Cl1 Cs1 H1 O1 Rb1 [P1], +1.5% (001) biaxial strain, out-of-plane dimension fixed; HSE06 hybrid DFT; calculated band gap 4.61 eV
omega-phase titanium, +1.2% uniaxial deformation along [1-100]; HSE06 hybrid DFT; calculated band gap 0.00 eV [experiment: unstrained Ti (P63/mmc): band gap 0 eV (a metal, no gap)]